Computed values

Crystal & Case & Theory & Remark & Result \\
\hline
Ru(dmbd)(CO)3 adsorbed on Ru(10-15) precovered with 5.9 O per nm² & 1.69 nm² cell, dmbd: 2,3-dimethylbutadiene & r2SCAN+rVV10//rev-vdW-DF2 & the same calculation in rev-vdW-DF2 missed its lab check on clean surfaces; the search may have missed a lower arrangement of the layer & adsorption energy E_ads (negative = bound) -3.85 eV \\
ClF3 + bare wurtzite ZnO(10-10) system & coverage 0.75 per nm², intact & HSE06-D3//r2SCAN+rVV10 & not checked against measurements; at best metastable, as a reacted form is lower in r2SCAN+rVV10 & adsorption energy (negative if bound) -1.76 eV \\
NMe3 adsorbed on bare monoclinic ZrO2(-111) & coverage 0.75 per nm², intact & r2SCAN+rVV10 & - & adsorption energy (negative if bound) -1.46 eV \\
C2H4 adsorbed on Ir(111) precovered with 5.8 N per nm² & 1.03 nm² cell & r2SCAN+rVV10//rev-vdW-DF2 & the same calculation in rev-vdW-DF2 missed its lab check on clean surfaces & adsorption energy E_ads (negative = bound) -1.37 eV; adsorption energy relative to that on the clean surface (positive = destabilized) 0.23 eV \\
Al(CH3)3 on O-precovered Mo(110) (10.7 O/nm²) & 1.12 nm² cell & rev-vdW-DF2 & this method missed its lab check on clean surfaces; an adsorbed state may be short-lived; it may split as it lands; the layer has a lower arrangement that the search missed & adsorption energy E_ads (negative = bound) -1.64 eV \\